We ran RPBE on P hopping between interstitial positions in Co (P63/mmc, no. 194) (ferromagnetic, at the highest saddle for diffusion in three dimensions, P next to 9 Co) and found that its closest P-Co contact is 1.96 Å, its distance from P to the nearest ideal Co lattice site is 1.45 Å and its P jump distance is 2.03 Å.